{"compound": "bare W(110) surface", "system": "reaction Si2Cl6 → Si2Cl5* + Cl* at a full inhibitor layer of (dimethylamino)trimethylsilane (bound by SiMe3(NMe2) → SiC5H14N* + ½ H2; 2.0 per nm²), 1.48 nm² supercell, gas pressure 10 Pa", "method": "transition-state theory on r2SCAN+rVV10", "remark": "not checked against measurements; from a constrained structure, not a true saddle; the inhibitors move aside, over an unknown barrier; the rate leaves out the wait in a deeper state, so may be far too fast; the top may be a constrained point on the way into the layer; with estimated vibrations", "log10 A (s⁻¹), reaction from the adsorbed state, 400 °C": 12.2, "lg(k/s⁻¹) for the reaction starting from the adsorbed state, 400 °C": 2.8}
{"compound": "amorphous Si3N4 with 4.3 NH2 and 4.3 NH per 100 Å² of surface", "system": "reaction RuCpEt(CO)2 → Ru(C5H5)Et(CO)* + CO (RuCpEt(CO)2 = dicarbonyl(cyclopentadienyl)(ethyl)ruthenium) at a full inhibitor layer of acetic acid (bound by AcOH + NH2* → C2H3O2* + NH3; 4.3 per nm²), less one molecule per cell,, 1.16 nm² supercell, gas pressure 10 Pa", "method": "transition-state theory on r2SCAN+rVV10", "remark": "not checked against measurements; an unconfirmed saddle; its edge-sharing tetrahedra may be unusually reactive; one patch of a glass that a learned potential made; the slab has a lower form; with estimated vibrations", "log10 A (s⁻¹), reaction from the adsorbed state, 250 °C": 13.5, "lg(k/s⁻¹) for the reaction starting from the adsorbed state, 250 °C": -9.4}
{"compound": "pristine TiN(100)", "system": "reaction HfCp2Cl2 → Hf(C5H5)2Cl* + Cl* (HfCp2Cl2 = dichlorobis(cyclopentadienyl)hafnium), 1.16 nm² supercell, gas pressure 10 Pa", "method": "transition-state theory on r2SCAN+rVV10", "remark": "this method missed its lab check on sticking probabilities", "log10 A (s⁻¹), reaction from the adsorbed state, 250 °C": 12.3, "lg(k/s⁻¹) for the reaction starting from the adsorbed state, 250 °C": 7.8}
{"compound": "a-SiO2 slab with 4.1 surface OH per nm²", "system": "reaction O-[C6H15Si]* + Ru(EtCp)2 → O-Ru(EtCp)* + [C6H15Si]EtCp (Ru(EtCp)2 = bis(ethylcyclopentadienyl)ruthenium) at a full inhibitor layer of butyl(dimethylamino)dimethylsilane (bound by SiMe2(nBu)(NMe2) + H* → SiC6H15* + C2H7N; 2.1 per nm²), less one molecule per cell,, 1.45 nm² supercell, gas pressure 10 Pa", "method": "transition-state theory on r2SCAN+rVV10", "remark": "not checked against measurements; a higher saddle may lie on the way; from a constrained structure, not a true saddle; one patch of a glass that a learned potential made; the slab has a lower form; with estimated vibrations", "log10 A (s⁻¹), reaction from the adsorbed state, 250 °C": 12.0, "lg(k/s⁻¹) for the reaction starting from the adsorbed state, 250 °C": -28.0}
{"compound": "bare Cu(111) surface", "system": "reaction nPrCOOH → C4H7O2* + H* (by C-H scission; nPrCOOH = butanoic acid), 0.88 nm² supercell, gas pressure 10 Pa", "method": "transition-state theory on r2SCAN+rVV10", "remark": "this method missed its lab check on sticking probabilities; with estimated vibrations", "log10 A (s⁻¹), reaction from the adsorbed state, 250 °C": 12.8, "lg(k/s⁻¹) for the reaction starting from the adsorbed state, 250 °C": 2.0}
{"compound": "bare Ru(0001)", "system": "reaction HfCp(NMe2)3 → Hf(C5H5)(NMe2)2* + NMe2* (HfCp(NMe2)3 = (cyclopentadienyl)tris(dimethylamido)hafnium) at a full inhibitor layer of methanethiol (bound by MeSH → CH3S* + ½ H2; 6.3 per nm²), less one molecule per cell,, 1.57 nm² cell, gas at 10 Pa", "method": "transition-state theory on r2SCAN+rVV10", "remark": "not checked against measurements; the inhibitors move aside, over an unknown barrier; with estimated vibrations", "log10 A (s⁻¹), reaction from the adsorbed state, 250 °C": 8.4, "lg(k/s⁻¹) for the reaction starting from the adsorbed state, 250 °C": -10.1}
{"compound": "a-Al2O3 slab with 7.2 surface OH per nm²", "system": "reaction O-H* + AlMe2(OiPr) → O-AlMe(OiPr)* + CH4 (AlMe2(OiPr) = isopropoxodimethylaluminium) at a full inhibitor layer of (dimethylamino)trimethylsilane (bound by SiMe3(NMe2) + H* → SiC3H9* + C2H7N; 2.7 per nm²), less one molecule per cell,, 1.11 nm² supercell, gas pressure 10 Pa", "method": "transition-state theory on r2SCAN+rVV10", "remark": "not checked against measurements; one patch of a glass that a learned potential made; the slab has a lower form; with estimated vibrations", "log10 A (s⁻¹), reaction from the adsorbed state, 250 °C": 13.9, "lg(k/s⁻¹) for the reaction starting from the adsorbed state, 250 °C": 7.8}
{"compound": "bare Mo(110) surface", "system": "reaction Ru(tmm)(CO)3 → C7H5O3Ru* + H* (by C-H scission; Ru(tmm)(CO)3 = tricarbonyl(trimethylenemethane)ruthenium) at a full inhibitor layer of aniline (bound by aniline → C6H6N* + ½ H2; 2.6 per nm²), 1.54 nm² supercell, gas pressure 10 Pa", "method": "transition-state theory on r2SCAN+rVV10", "remark": "not checked against measurements; the inhibitors move aside, over an unknown barrier; with estimated vibrations", "log10 A (s⁻¹), reaction from the adsorbed state, 250 °C": 10.6, "lg(k/s⁻¹) for the reaction starting from the adsorbed state, 250 °C": -11.8}